Computed values

- wurtzite GaN in P63mc, Fe on Ga's site next to a vacancy of Ga, charge -3, spin 5/2, about C1 symmetry, nucleus: Ga with 4 N at 1.92 to 1.96 Å, 3.2 Å from the atom with the most spin, the lower in isotropic coupling's size of 2 such: HSE06 e²qQ/h for ⁶⁹Ga -8.46 MHz, asymmetry parameter η 0.38, ∫(ρ↑ − ρ↓) dV over the atom's Voronoi cell 0.008 electrons, s-orbital spin population in the atom's PAW sphere 0.002 electrons, spin-up minus spin-down p occupation in the atom's PAW sphere 0.005 electrons, d-projected spin magnetization within the atom's PAW sphere 0.003 electrons
- monoclinic Ga2O3, pair made of N replacing O and N replacing O, charge -1, spin 1/2, on the O site with 3 Ga at a mean 1.87 Å and the O site with 3 Ga at a mean 1.87 Å, about C2h symmetry, nucleus: Ga with 1 N at 1.85 Å and 3 O at 1.85 to 1.88 Å, 1.85 Å from the atom with the most spin, mean of 4 alike: DD-PBE0 on HSE06 geometries (remark: this charge is never the stable one) e²qQ/h for ⁶⁹Ga -27.7 MHz, ∫(ρ↑ − ρ↓) dV over the atom's Voronoi cell -0.001 electrons